Calculated properties

crystal & system & theory & remark & result \\
\hline
[Cr(C$_{2}$H$_{3}$N$_{3}$)(H$_{2}$O)$_{5}$]^3+ + C$_{2}$H$_{3}$N$_{3}$ <=> [Cr(C$_{2}$H$_{3}$N$_{3}$)$_{2}$(H$_{2}$O)$_{4}$]^3+ + H$_{2}$O (aqueous) & ligand, in any protonation state: 1,2,4-triazole & ωB97M-V/SMD//B3LYP-D4 with 12 explicit outer waters & this method missed its lab check; the method's mean absolute error on like measurements is 2.5 log units & log10 of the binding constant at 25 °C 1.8; standard Gibbs energy of reaction at 25 °C -10.2 kJ/mol \\
conversion of [HfF$_{4}$(H$_{2}$O)$_{4}$] to [HfF$_{5}$(H$_{2}$O)$_{2}$]⁻ in water by uptake of one F⁻ ion and loss of 2 H$_{2}$O & - & ωB97M-V/SMD//B3LYP-D4 with 12 explicit outer waters plus a DLPNO-CCSD(T) correction found without them & the same calculation in ωB97M-V/SMD missed its lab check; the method's mean absolute error on like measurements is 2.3 log units & log10 of the binding constant at 25 °C 7.6 \\
binding of the H$_{3}$SiO$_{4}$⁻ anion to [Sc(H$_{3}$SiO$_{4}$)(H$_{2}$O)$_{5}$]²⁺ yielding [Sc(H$_{3}$SiO$_{4}$)$_{2}$(H$_{2}$O)$_{4}$]⁺ + H$_{2}$O in water & ligand, in any protonation state: silicate & ωB97M-V/SMD//B3LYP-D4 with no outer waters & this method missed its lab check; the method's mean absolute error on like measurements is 9.3 log units & log10 of the binding constant at 25 °C 15.2; standard Gibbs energy of reaction at 25 °C -86.7 kJ/mol \\
binding of Cl⁻ to [HfCl$_{3}$(H$_{2}$O)$_{4}$]⁺ in water to give [HfCl$_{4}$(H$_{2}$O)$_{2}$] and 2 H$_{2}$O & - & ωB97M-V/SMD//B3LYP-D4 with 12 explicit outer waters & this method missed its lab check; the method's mean absolute error on like measurements is 2.5 log units & log10 of the binding constant at 25 °C -3.3; standard Gibbs energy of reaction at 25 °C 19.1 kJ/mol \\